Simulation summary

* OH* on F-precovered Mo(110), 7.1 F nm⁻², slab cell with a surface area of 1.12 nm²: rev-vdW-DF2 net Bader charge on the adsorbate -0.56 e, work function change on adsorption -0.43 eV, highest harmonic wavenumber of the adsorbate 3589 cm-1
* CO₂* on O-precovered Ru(0001), 5.9 O nm⁻², slab cell with a surface area of 1.02 nm²: rev-vdW-DF2 net Bader charge on the adsorbate 0.00 e, work function change on adsorption -0.33 eV, highest harmonic wavenumber of the adsorbate 2325 cm-1